First-principles data

The reaction CH3(g) + H* → CH4(g) (abstraction by a radical) at a surface In atom on H-covered InN(0001) surface (θ(H) = 3/4, in-plane cell area 1.30 nm²) was studied in r2SCAN+rVV10 (remark: its electronic state is in doubt), where its zero-point energy correction to the reaction energy from the separated reactants to the separated products equals 0.24 eV.
Within r2SCAN+rVV10, the reaction F* + SiF3* → SiF4 (ligand's removal by a reducing agent's fragment; following SiF4 → SiF3* + F*; the grafted Si is bonded to one Al of the surface) on Al(111) surface, no adsorbates or surface termination groups (1.10 nm² surface cell) (remark: other bonds change too; the reference surface isn't in its lowest form) is found to have a ZPE correction to the reaction energy, with separated products as the final state of 0.04 eV.
The reaction In-O + HCl → In-Cl + H-O of one molecule with one In-O bond in amorphous-phase InGaZnO$_4$ (one representative 2.15 Å In–O bond, attacked In bonded to 5 O, leaving O bonded to 1 Ga, 1 Zn and 2 In at 105°, 106° and 120° to the bond) was studied in r2SCAN+rVV10 (remark: a learned potential made the glass; other bonds change too; the molecule falls apart with no barrier), where its ZPE correction to the reaction energy (from the gas-phase molecule and pristine glass) equals 0.18 eV.
The reaction WF6 → WF5* + F* (dissociative adsorption) on fully dehydroxylated α-quartz SiO$_2$(0001) surface terminated by siloxane bridges (1.44 nm² supercell) was studied in r2SCAN+rVV10 (remark: another bond may react more easily; may be largely strain), where its ZPVE correction to the reaction energy from separated reactants to the product equals 0.01 eV.
Within r2SCAN+rVV10, the etch step *OH + *OH → *O + H2O(g) (H2O forming from OH and a neighbouring OH; once the site has reacted with 2 HBr) on clean bixbyite Y$_2$O$_3$(111) surface (1.94 nm² surface cell) (remark: the initial surface may have a lower form) is found to have a ZPE correction to the reaction energy, separated products of -0.07 eV.
Within r2SCAN+rVV10, the reaction Si-O + HCl → Si-Cl + H-O of one molecule with one Si-O bond in amorphous Zn2SiO4 (at one 1.66 Å bond picked for a low transition state and for a low product, with the attacked Si bonded to 4 O, and the leaving O to 1 Si and 2 Zn at angles of 125° and 130° to the bond) (remark: a learned potential made the glass; other bonds change too; the molecule splits at another bond first) is found to have a ZPE correction to the reaction energy (from the gas-phase molecule and pristine glass) of 0.15 eV.
The reaction O-Hf(NMe2)3* + H2O → O-Hf(NMe2)2(OH)* + HNMe2 (co-reactant's ligand exchange; following O-H* + Hf(NMe2)4 → O-Hf(NMe2)3* + HNMe2; the grafted Hf is bonded to one O and one OH of the surface) on amorphous Ta$_2$O$_5$ surface bearing 4.7 OH groups per nm² (1.27 nm² surface cell) was studied in r2SCAN+rVV10 (remark: one patch of a glass that a learned potential made; other bonds change too; the starting surface has a lower form), where its zero-point energy correction to the reaction energy from the separated reactants to the separated products equals 0.14 eV.
Within r2SCAN+rVV10, the etch step CF3I(g) → CF3 (near the surface, with no covalent bond to it) + I (on 2 Ni) (CF3I breaking its C-I bond) on (100)-oriented NiO with a clean surface (1.38 nm² surface cell) (remark: no Hubbard U; the product is barely a minimum) is found to have a ZPVE correction to ΔE$_{rxn}$ (product relative to separated reactants) of -0.01 eV.
Within r2SCAN+rVV10, the reaction F* + H* → HF(g) (recombinative desorption) at facing atoms of two dimer rows (Ge-F and Sn-H) on otherwise H-covered Ge(001)-2×1 (2.56 nm² cell) (remark: a state with two lone dangling bonds may have a lower, spin-polarized form) is found to have a ZPE correction to the reaction energy, with separated products as the final state of 0.02 eV.
Within r2SCAN+rVV10, the reaction Se-Se + HCl → Se-Cl + H-Se of one molecule with one Se-Se bond in amorphous-phase As$_2$Se$_3$ (d(Se–Se) = 2.33 Å for a single typical bond, attacked Se: 1 Se, 1 As, leaving Se: 1 Se, 1 As, 108° to the bond) (remark: a learned potential made the glass; includes a settling of the glass itself) is found to have a ZPE correction to the reaction energy (from the gas-phase molecule and pristine glass) of 0.04 eV.
The reaction SiH2(g) → SiH2* (addition to dangling bonds; the Si atom bridges the two sites) at the two atoms of one dimer (bare Si and bare Si) on otherwise H-saturated 3C-SiC(001)-2×1 slab (1.52 nm² surface cell) was studied in r2SCAN+rVV10 (remark: a structure isn't fully relaxed; other bonds change too; the product isn't quite the equation's), where its ZPE(product) − ZPE(separated reactants) equals 0.17 eV.
The etch step (*Si)2SiBr2 + Br(g) → (*Si)SiBr3 + *Si• (Br• breaking the Si-Si back bond; once the site has reacted with 1 HBr) on Si(100)-(2×1), with one H on each dimer atom (1.18 nm² cell) was studied in r2SCAN+rVV10 (remark: the path was followed in a higher electronic state; without the halogen atom's spin-orbit coupling), where its ZPVE correction to ΔE$_{rxn}$ (product relative to separated reactants) equals 0.01 eV.